Computed values

methylated amorphous SiO2 (a model of SiOCH), with 2.8 Si-CH3 and 1.4 OH per nm², carrying the product of O-H* + Ru(EtCp)(dmpd) → O-Ru(EtCp)* + Hdmpd, H2 adsorbed, 1.45 nm² periodic slab model; r2SCAN+rVV10 (remark: not checked against measurements; one patch of a glass that a learned potential made; the precursor's own reaction is doubtful; the slab may have a lower form); energy of molecular adsorption, with negative values meaning bound: -0.52 eV
bare Ru(0001), (cyclopentadienyl)tris(dimethylamido)hafnium adsorbed on a full inhibitor layer of bis(dimethylamino)dimethylsilane (bound by SiMe2(NMe2)2 → SiC6H17N2* + ½ H2; 1.9 per nm²), less one molecule per cell,, 1.57 nm² cell; optB88-vdW//r2SCAN+rVV10 (remark: not checked against measurements); energy of molecular adsorption, with negative values meaning bound: -1.55 eV
β-Si3N4(0001) with 6.0 OH and 6.0 NH per nm², tricarbonyl(cycloheptatriene)molybdenum adsorbed, 1.50 nm² cell; HSE06-D3(BJ)//r2SCAN+rVV10 (remark: not checked against measurements; the slab has a lower form); energy of molecular adsorption, with negative values meaning bound: -0.83 eV
bare (110) face of tungsten, tetrakis(dimethylamido)hafnium adsorbed on a full inhibitor layer of butylamine (bound by BuNH2 → C4H10N* + ½ H2; 6.1 per nm²), 1.48 nm² periodic slab model; optB88-vdW//r2SCAN+rVV10 (remark: not checked against measurements); energy of molecular adsorption, with negative values meaning bound: -0.78 eV
bare (100) face of TiN, MoOCl4 adsorbed on a full inhibitor layer of acetylacetone (enol) (bound by Hacac → C5H7O2* + ½ H2; 3.4 per nm²), less one molecule per cell,, 1.78 nm² periodic slab model; r2SCAN+rVV10 (remark: not checked against measurements; its electronic state is in doubt); energy of molecular adsorption, with negative values meaning bound: -3.23 eV
amorphous Al2O3 with 7.2 OH/nm², isopropoxodimethylaluminium adsorbed on a full inhibitor layer of acetylacetone (enol) (bound by Hacac + OH* → C5H7O2* + H2O; 3.6 per nm²), less one molecule per cell,, 1.11 nm² periodic slab model; HSE06-D3(BJ)//r2SCAN+rVV10 (remark: not checked against measurements; a better pose may have been missed; one patch of a glass that a learned potential made; the slab has a lower form); energy of molecular adsorption, with negative values meaning bound: -1.34 eV
bare (110) face of molybdenum, Mo(CO)6 adsorbed on a full inhibitor layer of 2,2,6,6-tetramethyl-3,5-heptanedione (enol) (bound by Hthd → C11H19O2* + ½ H2; 1.3 per nm²), 1.54 nm² periodic slab model; r2SCAN+rVV10 (remark: not checked against measurements; it binds more strongly between the inhibitors); energy of molecular adsorption, with negative values meaning bound: -0.53 eV
amorphous HfO2 with 6.7 OH per nm², tetrakis(ethylmethylamido)hafnium adsorbed on a full inhibitor layer of acetylacetone (enol) (bound by Hacac + OH* → C5H7O2* + H2O; 3.3 per nm²), less one molecule per cell,, 1.19 nm² cell; ωB97M-V//r2SCAN+rVV10 (remark: not checked against measurements; crowded by its periodic images; one patch of a glass that a learned potential made); energy of molecular adsorption, with negative values meaning bound: -1.13 eV
bare (111) face of copper, SiH2I2 adsorbed on a full inhibitor layer of aniline (bound by aniline → C6H6N* + ½ H2; 5.4 per nm²), less one molecule per cell,, 1.48 nm² periodic slab model; optB88-vdW//r2SCAN+rVV10 (remark: not checked against measurements); energy of molecular adsorption, with negative values meaning bound: -0.52 eV